Calculations on the reaction O-H* + Sn(OMe)4 → O-Sn(OMe)3* + MeOH (first ligand exchange) on α-cristobalite SiO2(101) with a single-silanol density of 4.9 nm⁻² (1.63 nm² surface cell) with transition-state theory on r2SCAN+rVV10 (remark: this method missed its lab check on barriers; the products lie above the transition state) yield a common logarithm of the rate coefficient in s⁻¹ for reaction from the adsorbed state at T = 100 °C of 8.2, a common logarithm of the rate coefficient in s⁻¹ for reaction from the adsorbed state at T = 200 °C of 9.1, a common logarithm of the rate coefficient in s⁻¹ for reaction from the adsorbed state at T = 300 °C of 9.6 and a common logarithm of the rate coefficient in s⁻¹ for reaction from the adsorbed state at T = 400 °C of 10.0.
Calculations on a Zn atom (bonded to 4 O; 3.82 Å from the defect) at an O vacancy (charge 0; the missing O was bonded to 1 Ga and 2 Zn; nearest metals Zn at 1.3 Å, Ga at 1.6 Å, Ga at 2.8 Å, Zn at 2.9 Å and Zn at 3.4 Å) in In-Ga-Zn oxide (amorphous, 1:3:6 metal atomic ratio) with LAK on r2SCAN geometries (remark: such values missed their lab check; a learned potential made the glass) yield a C_Q (e²qQ/h) of ⁶⁷Zn of -19.6 MHz.
With r2SCAN+rVV10//rev-vdW-DF2, we obtain for the reaction Ni(CH2CHCH2)2* → Ni(CH2CHCH2)(CH2CCH2)* + H* on Ni-terminated δ-Ni2Si(100) (axes b < a < c) precovered with 13.4 Si per nm² (1.05 nm² cell) (remark: the same calculation in rev-vdW-DF2 missed its lab check on clean surfaces' barriers; the barrier may be far too high, as the path may not begin at the reactant's lowest pose; the surface itself rearranges; the clean surface was searched harder than the layer; DFT didn't follow the whole path; it binds differently on the clean surface) a change in transition-state energy from the clean surface, with both energies relative to the gas of 0.82 eV.
With r2SCAN ΔSCF on r2SCAN+rVV10 geometries, we obtain for an N atom (bonded to 2 H and C, and to Ir of the surface) of intact adsorbed MeNH2 on clean Ir(111) (surface coverage 0.98 nm⁻²) (remark: not checked against measurements) a core-level N 1s binding-energy shift (relative to N bonded to 2 H and C in gaseous MeNH2, after adding the adsorbate-free surface's work function) of 0.41 eV, an initial-state part of the N 1s shift (relative to N bonded to 2 H and C in gaseous MeNH2, after adding the adsorbate-free surface's work function) of 3.81 eV and a final-state (screening) part of the N 1s shift (relative to N bonded to 2 H and C in gaseous MeNH2, after adding the adsorbate-free surface's work function) of -3.40 eV.